formula & space group & case & theory & remark & result \\
\hline
Sc₄Mg₅Ca & P4/mmm, no. 123 & point defect V_{Mg}× (site 2 of 3), 40-atom cell, from the pure elements & DFT-LDA & doubtful: it includes the strain energy of another functional's geometry & formation energy E_f 1.7 eV \\
Ag₂AuSiSe₄(100) surface & I4̄2m, no. 121 & 14.4 Å film & DFT (PBEsol) & - & D(E) averaged from about 0.2 eV below to about 0.2 eV above E_F 0.555 states/eV per atom \\
Al₇GaSb₄As₄ & Pmm2, no. 25 & - & SevenNet-l3i5 (machine-learned potential) & - & heat of formation -0.3 eV atom⁻¹ \\
InMg₅ & C2/m, no. 12 & point defect Ca_{Mg} (site 3 of 3), 1 in 45 & PET-MAD-S 1.6 (machine-learned potential) & - & substitutional energy -0.1 eV \\
VHgO₃ & P1̄, no. 2 & - & TASK & - & electron effective mass 1.40 m_0 \\
PdIn2 & Fm-3m & (111) surface, 7.3 Å film & TM & doubtful: it includes the strain energy of another functional's geometry & surface energy 1.0 J m⁻² \\
Sn₂Zn₂CaSr & P3m1, no. 156 & point defect Sc_{Sr}, 1 in 4 & DFT (PBEsol) & - & length of lattice vector a 4.654 Å; lattice parameter c 7.476 Å; average nearest-neighbor distance at the 14-coordinate dopant site 3.332 Å; atomic volume change ΔΩ/Ω_0 -3.889 % \\
WMoPd4 & P4/mmm & (110) surface, 7.7 Å film & r2SCAN meta-GGA & - & E_vac − E_F 4.6 eV \\